Calculated properties

r2SCAN meta-GGA run on ordered zinc blende SiGe (F-43m), Mg diffusing interstitially, +2 charge state finished: 3D migration energy barrier E_m = 0.94 eV
HSE06 hybrid DFT run on Zn3MgS4 (P-43m), F-on-S substitution (FS) finished: E(+/-) - E_VBM = 2.86 eV, E_CBM - E(+/-) = 0.71 eV
HSE06 hybrid DFT run on monoclinic ZrO2 (P2_1/c), defect pair of a Ge-on-Zr substitution and a N-on-O substitution (GeZr–NO) (remark: the host may rearrange around Ge_Zr–N_O(+7); Ge_Zr–N_O(+7) may not be converged; shallow levels aren't counted) finished: highest charge state in which the defect is stable = 7 e
r²SCAN+rVV10 run on BiNiLa2 (Pnma), neutral vacant Bi site (VBi), Bi-rich finished: formation enthalpy = 3.67 eV
r2SCAN meta-GGA run on diamond-cubic C (Fd-3m), Sb diffusing interstitially, neutral, unpaired electrons: 1 finished: 3D migration energy barrier E_m = 5.75 eV
r²SCAN with HSE06 band edges run on wurtzite-stannite Cu2HgGeS4 (Pmn21), S vacancy, site 2a at 0 0.34 0.09, in the growth that favours it most finished: E_form (E_F at midgap) = 1.02 eV
r²SCAN with HSE06 band edges run on Sr3GeO5 (P4/ncc), O vacancy, site 4c at 0.25 0.25 0.29, in the growth that favours it most (remark: further charges may be stable) finished: ΔE_f(q = +2) with the Fermi energy at the VBM = -4.26 eV, ΔE_f(q = +1) with the Fermi energy at the VBM = -1.37 eV, ΔE_f(q = 0) with the Fermi energy at the VBM = 2.72 eV
r²SCAN with HSE06 band edges run on TiZrPb2O6 (R3m), Ta-on-Ti substitution (TaTi), in the growth that favours it most (remark: further charges may be stable) finished: E_form (E_F at midgap) = -0.36 eV
r²SCAN+rVV10 run on MgAg2SiTe4 (I-42m), neutral vacant Te site (VTe), Te-rich finished: formation enthalpy = 2.01 eV
r²SCAN+rVV10 with HSE06 band edges run on Sb4Se3S3 (P2_1/m), vacant S site (VS), site 2e at 0.06 0.25 0.88 (remark: further charges may be stable) finished: E(2+/2-) - E_VBM = 1.08 eV, E_CBM - E(2+/2-) = 0.45 eV
r2SCAN meta-GGA run on La4HfN5 (I4), (110) surface, ending in La over N and, on the other side, ending in N over La finished: mean E_surf = 0.91 J/m2, directionally averaged mean tensile surface stress f = 0.8 N/m
HSE06 hybrid DFT run on TlFe2Se2 (Cmcm), (010) surface, ending in Tl over Se, from the bulk band edges finished: electron affinity χ = 2.59 eV
r2SCAN meta-GGA run on Sc5Ge4 (Pnma), Sn at infinite dilution (remark: it replaces Ge; with a chemical potential of -0.87 eV for the replaced atom) finished: solution energy relative to the elemental solute = -0.25 eV
r²SCAN with HSE06 band edges run on Pb3GeO5 (P2_1), N-on-O substitution (NO), site 2a at 0.33 0.09 0.31, in the growth that favours it most finished: E_form (E_F at midgap) = 2.39 eV
r2SCAN meta-GGA run on BeTe1−xSx (x = 0.031) (F-43m), random solid solution finished: E_f = -0.48 eV atom⁻¹
r²SCAN with HSE06 band edges run on dolomite-type CaSnB2O6, Be-on-B substitution (BeB) finished: number of singly occupied orbitals in the +2 charge state = 1, number of singly occupied orbitals in the +1 charge state = 0.00, number of singly occupied orbitals in the 0 charge state = 1, number of singly occupied orbitals in the -1 charge state = 0.00
HSE06 hybrid DFT run on SrBa3O4 (Cmmm), (130) slab, terminated by a half layer of BaSr over O, from the bulk band edges finished: valence band maximum below the vacuum level = 3.06 eV
r²SCAN+rVV10 run on ZnBi2F12 (P-1) finished: vertical distance between the top and bottom atoms of a layer = 7.66 Å, center-to-center distance between adjacent layers in the bulk = 8.19 Å, shortest interlayer contact distance d_min = 2.75 Å
r2SCAN meta-GGA run on AlHf3N (Cmcm), Cu at infinite dilution (remark: it replaces Al; with a chemical potential of -1.05 eV for the replaced atom) finished: solution energy relative to the elemental solute = -0.27 eV
r²SCAN with HSE06 band edges run on ULi4O5 (I4/m), N-on-O substitution (NO), site 2b at 0 0 0.5 finished: photoluminescence linewidth at 300 K for recombination of a conduction-band electron with the defect in charge state 0 = 0.58 eV
r²SCAN+rVV10 with HSE06 band edges run on InAgTeSe (Cc), vacant Te site (VTe) finished: E(2+/0) - E_VBM = 0.09 eV, E_CBM - E(2+/0) = 0.83 eV
r²SCAN+rVV10 with HSE06 band edges run on 2H-MoSe2, As-on-Se substitution (AsSe) finished: E(0/-) - E_VBM = 0.08 eV, E_CBM - E(0/-) = 1.31 eV
r²SCAN+rVV10 run on HgSe1−xTex (x = 0.381) (P3_221), random solid solution finished: volume = 28.0 A^3/atom
r2SCAN meta-GGA run on Rh3ScSi7 (R-3c), (0001) slab, terminated by a half layer of Sc over 3 Si finished: mean in-plane tensile surface stress = 2.1 N/m
r²SCAN with HSE06 band edges run on V2Te2O9 (P2_1/c), interstitial Te (Te_{i}) finished: E(4+/3+) - E_VBM = 1.88 eV, E_CBM - E(4+/3+) = 1.36 eV
PBE0 run on HfZrO4 (Pc), Ga on Hf's site next to Mg on Hf's site, an ordered alloy (remark: some electrons of Ga_Hf–Mg_Hf(-5) may be the host's own; Ga_Hf–Mg_Hf(-5) may not be converged; the host may rearrange around Ga_Hf–Mg_Hf(-5)) finished: E(3-/5-) - E_VBM = 5.91 eV
r2SCAN meta-GGA run on SnZr2 (Pnma), (001) slab, terminated by Zr over Sn finished: electron work function = 3.54 eV
HSE06 hybrid DFT run on A-type La2O3, defect pair of a Ge-on-La substitution and an Y-on-La substitution (GeLa–YLa) (remark: the host may rearrange around Ge_La–Y_La(-3)) finished: metastable E(2-/3-) - E_VBM = 4.11 eV, metastable E_CBM - E(2-/3-) = 1.20 eV
HSE06 hybrid DFT run on rutile (TiO2), C-on-Ti substitution (CTi) finished: E(4+/0) - E_VBM = 0.89 eV, E_CBM - E(4+/0) = 2.51 eV
r²SCAN+rVV10 run on Ta2PtSe7 (C2/m), (401) surface, ending in half a plane of Se over half a plane of Se, Se, half a plane of Se, half a plane of Se and Ta4Pt2 finished: Se surface-atom displacement along the outward normal, referenced to the slab center = -0.17 Å
HSE06 hybrid DFT run on CoCaBaN2 (C2/m), (010) slab, terminated by CoCaBaN2 over CoCaBaN2, from the bulk band edges finished: valence band maximum below the vacuum level = 3.64 eV
HSE06 hybrid DFT run on In2Se2.889O0.111 (P6_1), random solid solution finished: calculated band gap including spin-orbit coupling = 1.81 eV